Calculated properties

## h-BN (P63/mmc), N on B's site next to O on N's site, at the measured lattice, charge 0, Cs symmetry
RPBE results
mean O–B distance (defect O to 2 B neighbours): 1.389 Å
interatomic distance d_N–N from the defect N, averaged over 2 adjacent N atoms: 1.408 Å